{"formula": "Pt2Co3Si10", "sg": "R-3m", "xc": "PET-OMat-S (machine-learned potential)", "C44 [GPa]": 35.25}
{"formula": "rock-salt PbTe", "sg": "Fm-3m, #225", "xc": "GW (G0W0@LDA)", "calculated energy band gap [eV]": 0.92, "measured": "band gap = 0.29 eV (bulk)"}
{"formula": "Ag2Li4BiSb", "sg": "P4/nmm, #129", "case": "+1% uniaxial strain along [100]", "xc": "DFT-PBE", "calculated energy band gap [eV]": 0.00}
{"formula": "bcc Mo", "xc": "DFT-PBEsol", "bulk elastic modulus [GPa]": 282, "measured": "bulk modulus = 259.77 GPa (cubic, 298 K)"}
{"formula": "Pb2HgZnS4", "sg": "Cm", "xc": "r²SCAN+rVV10", "hole effective mass (harmonic mean over directions) [m₀]": 1.024}
{"formula": "GeSi2P4", "sg": "P2_1/m, #11", "case": "+1.2% biaxial strain in the (100) plane", "xc": "DFT-PBEsol", "volume per atom [Å^3/atom]": 22.2}
{"formula": "SbBP2", "sg": "P-3m1, #164", "xc": "DFT (LDA)", "volume per atom [Å^3/atom]": 16.9}
{"formula": "Al2B3N5", "sg": "C2", "case": "-1.5% biaxial strain in the (001) plane", "xc": "DFT-PBEsol", "conduction-band effective mass [m₀]": 0.39}